DFT results

## (010) AuBi4Pd surface [P21/c], 10.2-Å-thick slab
vdW-DF2 results
work function: 4.4 eV

## (001) Mn3Si4 surface [I4/mmm], 9.2-Å-thick slab
HSE06 hybrid DFT results
calculated band gap: 0.0 eV

## (100) OSrTeZn surface [Cmc21], 4.2-Å-thick slab
HSE06 hybrid DFT results
mean distance to the nearest neighbour: 2.218 Å
distance between the film's outermost nuclei: 4.613 Å
shortest distance between two atoms: 1.865 Å

## PPdSr [I41md]
BLYP results
remark: doubtful: it includes the strain energy of another functional's geometry
formation energy: -1.0 eV/atom

## In3Ga5P2Sb6 [Pmm2]
OFR2 results
calculated gap between filled and empty levels: 0.033 eV

## (110) half-Heusler NiSbSc surface [F-43m], 10.7-Å-thick slab
r2SCAN meta-GGA results
ionization energy: 3.9 eV

## (010) Ca2CdSb2 surface [Pnma], 4.6-Å-thick slab
SevenNet-0 (machine-learned potential) results
surface energy: 0.6 J/m2

## CoGaMn2 [F-43m], Ti dopant on a Co site, site fraction 1/8
MACE-MPA-0 (machine-learned potential) results
substitution energy: 0.1 eV

## Ir3Si2 [P-3m1]
HSE12 results
density of states within about 0.2 eV of the Fermi level: 0.160 states/eV per atom

## MoSSe7W3 [Pm], neutral W-site vacancy (site 2 of 3), 24-atom cell, μi = μi(pure element)
r²SCAN+SOC results
remark: doubtful: it includes the strain energy of another functional's geometry
formation energy: 4.8 eV

## BaSb2Th [R-3m]
r2SCAN meta-GGA results
volume: 38 Å³/atom

## Fe3Si4 [C2/m], (010) surface, 7.2 Å film
HSE06 hybrid DFT results
density of states within about 0.2 eV of the Fermi level: 0.304 states/eV per atom
spin polarisation near the Fermi level: -14.97 %
largest spin moment on one atom: 2.905 μB

## NbS6Te2W3 [Cm], neutral S-site vacancy (site 4 of 6), periodic cell with 24 atoms
rVV10 results
density of states within about 0.4 eV of the Fermi level: 0.406 states/eV per atom

## Al2In2N3Sb [Pm], neutral In-site vacancy (site 2 of 4), 32-atom cell, μi = μi(pure element)
HSE06 hybrid DFT results
remark: doubtful: it includes the strain energy of another functional's geometry
formation energy: 1.0 eV

## AsIn2S2SbSn2 [Pm]
HSE06 hybrid DFT results
calculated band gap: 0.0 eV

## Sc6Se5 [C2/m]
PET-OMat-S (machine-learned potential) results
remark: without LO-TO splitting
highest zone-center phonon frequency: 254 cm-1

## AgCuO2 [P21/c], (001) surface, 7.2 Å film
DFT (PBEsol) results
work function: 5.5 eV

## SScSe [P21]
WC results
remark: doubtful: the cell's symmetry or starting geometry may have kept it from a lower structure
density of states within about 0.2 eV of the Fermi level: 0.000 states/eV per atom

## Ge4Ni2PdPt [Pm]
r2SCAN meta-GGA results
density of states within about 0.4 eV of the Fermi level: 0.322 states/eV per atom

## (11-20) C4VWZr2 surface [R3m], 4.7-Å-thick slab
HSE06 hybrid DFT results
calculated band gap: 0.0 eV

## Ga2Pt3Sr [P6/mmm], neutral Ga-on-Pt antisite defect, 36-atom cell, μi = μi(pure element)
DFT (PBEsol) results
formation energy: 1.4 eV

## CsI4In2K [P2/m], neutral In-site vacancy (site 1 of 2), periodic cell with 32 atoms
DD-RSH-CAM results
net spin moment of the cell: 1 μB
largest spin moment on one atom: 0.088 μB

## Mg4La2PdAu [Amm2], neutral N interstitial, 32-atom cell, from the pure elements
r²SCAN+SOC results
remark: doubtful: it includes the strain energy of another functional's geometry
formation energy: -1.7 eV

## Ca2LaTaN4 [Pmn21], neutral N vacancy (site 2 of 3), 32-atom cell
r2SCAN meta-GGA results
largest shift of a host atom: 0.173 Å

## (010) Cd4S5Zn surface [Imm2], 10.2-Å-thick slab
BEEF-vdW results
ionization energy: 6.2 eV

## (001) BaGaPt surface [P213], 13.6-Å-thick slab
HISS results
work function: 2.9 eV

## (100) CrRu2 surface [C2/m], 18.5-Å-thick slab
DFT-LDA results
remark: doubtful: it includes the strain energy of another functional's geometry
surface energy: 3.2 J/m2

## Ge3HfN8Si2 [R3m], neutral Hf-on-Ge antisite defect, 28-atom cell, μi = μi(pure element)
DFT (PBEsol) results
formation energy: -2.6 eV

## NiPd3Si4 [Pm], neutral Ni-on-Pd antisite defect (site 3 of 3), periodic cell with 32 atoms
rev-vdW-DF2 results
density of states within about 0.4 eV of the Fermi level: 0.306 states/eV per atom

## (110) Cu3La2O6Y surface [C2/m], 10.8-Å-thick slab
r2SCAN meta-GGA results
electron affinity: 1.3 eV

## (010) Al3Ir surface [Cmcm], 9.5-Å-thick slab
v2-sregTM results
density of states within about 0.2 eV of the Fermi level: 0.439 states/eV per atom

## Ta3Mo [P21/m]
PET-OMat-S (machine-learned potential) results
volume: 18 Å³/atom